First-principles data

Task: estimate the PBEsol result for a nanosheet of TiMoSe4 (on the lattice of WMoSe4).
Answer: density of states N(E) averaged over approximately EF ± 0.2 eV 0.571 states/eV per atom

Task: estimate the r2SCAN result for CdSiO3 (space group Pmn2_1) (at 2 GPa).
Answer: cell parameter a 2.984 Å, unit-cell edge length b 3.858 Å, unit cell dimension c 10.46 Å, theoretical density 5.199 g/cm3, average nearest-neighbor distance ⟨dNN⟩ 1.720 Å and mean Cd-site bond distance (CN = 3) 2.124 Å
As measured, CdSiO3 (orthorhombic) at ambient pressure has a density of 4.93 g/cm³ (298 K).

Q: What does PBEsol give for Ca2MnFeSi2 (space group P-4m2) (+6.75% shear strain between [001] and [100])?
A: The net magnetization is 0.51 Bohr magnetons per atom.

Task: estimate the PBE result for Mn2SbBi (space group Amm2).
Answer: maximum spin magnetic moment on a single atom 3.300 μB

Task: estimate the r²SCAN+D4 result for CuPt-ordered Ga2PAs (space group R3m).
Answer: computed band gap 1.53 eV
As measured, GaP0.5As0.5 (alloy, F-43m) has a band gap of 2.05 eV.

Q: What does r²SCAN+D3(BJ) give for a nanosheet of Bi2Te2Se (+1.6% biaxial strain in its plane)?
A: The electron affinity (EA) is 4.71 eV.

Task: estimate the r2SCAN result for InGaP2 (space group Cm).
Answer: computed band gap 1.57 eV
Experiment gives InGaP2 (phase not stated) a band gap of 1.83 eV (p-type layer in tandem cell).

Q: What does PBE give for TaNbAl6 (space group C2/m) (C2/m order with 83% unlike pairs) (remark: doubtful: it includes the strain energy of another functional's geometry)?
A: The ΔHf is -0.38 eV/atom.